Calculated properties

Zn4Ga5Al3O16 (space group R-3m), wavelength: 213, thickness: 1000, diameter: 30, bias: 2, gap: HSE06, bands: semilocal; AMSET (on r2SCAN's bands); mobility of electrons in the photodiode 276.8 cm²/(V s); mobility of holes in the photodiode 20.0 cm²/(V s)
Zn₂BaAs₂ (space group Pnma, orthorhombic), wavelength: 850, thickness: 1500, diameter: 30, bias: 3, gap: HSE06, bands: hse06; AMSET (on HSE06's bands); mobility of electrons in the photodiode 96.8 cm²/(V s); mobility of holes in the photodiode 93.5 cm²/(V s)
Ba2InSbO6 (space group Fm-3m), wavelength: 266, thickness: 1200, diameter: 40, bias: 3, gap: HSE06, bands: semilocal; AMSET (on r2SCAN's bands); mobility of electrons in the photodiode 142.2 cm²/(V s); mobility of holes in the photodiode 4.8 cm²/(V s)
Ba₄P₆N₁₂S (space group I4̄3m, cubic), wavelength: 248, thickness: 2000, diameter: 50, bias: 3, gap: HSE06, bands: semilocal; AMSET (on r2SCAN's bands); mobility of electrons in the photodiode 143.1 cm²/(V s); mobility of holes in the photodiode 7.6 cm²/(V s)
HfTe₂O₈ (space group P2₁, monoclinic), wavelength: 266, thickness: 1200, diameter: 40, bias: 3, gap: HSE06, bands: semilocal; AMSET (on r2SCAN's bands); mobility of electrons in the photodiode 58.4 cm²/(V s); mobility of holes in the photodiode 4.2 cm²/(V s)
SnGeSeS (space group P2₁/m, monoclinic), wavelength: 670, thickness: 2500, diameter: 30, bias: 5, gap: HSE06, bands: semilocal, shift: 0.36; AMSET (on r2SCAN's bands) (remark: with an input set by hand); mobility of electrons in the photodiode 145.5 cm²/(V s); mobility of holes in the photodiode 95.1 cm²/(V s)
GaLiO₂ (space group P4₁2₁2, tetragonal), wavelength: 193, thickness: 1200, diameter: 40, bias: 3, gap: HSE06, bands: semilocal; AMSET (on r2SCAN's bands); mobility of electrons in the photodiode 153.6 cm²/(V s); mobility of holes in the photodiode 8.6 cm²/(V s)
Cd₄SeS₃ (space group R3m, rhombohedral), wavelength: 405, thickness: 500, diameter: 20, bias: 1.2, gap: HSE06, bands: semilocal; AMSET (on r2SCAN's bands); mobility of electrons in the photodiode 320.4 cm²/(V s); mobility of holes in the photodiode 32.5 cm²/(V s)
CdIn2S4 (space group Fd-3m), wavelength: 355, thickness: 2000, diameter: 50, bias: 3, gap: HSE06, bands: semilocal; AMSET (on r2SCAN's bands); mobility of electrons in the photodiode 323.2 cm²/(V s); mobility of holes in the photodiode 9.0 cm²/(V s)
Sn₇PbO₁₆ (space group P2, monoclinic); AMSET (on r2SCAN's bands); mobility of electrons in the photodiode 296.3 cm²/(V s); mobility of holes in the photodiode 2.8 cm²/(V s)
BiMg₄Ba₂Sb₃ (space group P3̄m1, trigonal), wavelength: 580, thickness: 500, diameter: 5, bias: 0, gap: HSE06, bands: semilocal; AMSET (on r2SCAN's bands); mobility of electrons in the photodiode 46.7 cm²/(V s); mobility of holes in the photodiode 72.6 cm²/(V s)
IrRhSe₃ (space group R3c, rhombohedral), wavelength: 980, thickness: 1500, diameter: 20, bias: 2, gap: HSE06, bands: hse06; AMSET (on HSE06's bands); mobility of electrons in the photodiode 370.3 cm²/(V s); mobility of holes in the photodiode 1371.0 cm²/(V s)
Li₂CdC₂N₄ (space group P3̄m1, trigonal), wavelength: 248, thickness: 2000, diameter: 50, bias: 3, gap: HSE06, bands: semilocal; AMSET (on r2SCAN's bands); mobility of electrons in the photodiode 19.8 cm²/(V s); mobility of holes in the photodiode 6.7 cm²/(V s)
rhombohedral GeSe, wavelength: 1800, thickness: 2500, diameter: 30, bias: 5, gap: HSE06, bands: semilocal; AMSET (on r2SCAN's bands); mobility of electrons in the photodiode 218.0 cm²/(V s); mobility of holes in the photodiode 153.7 cm²/(V s)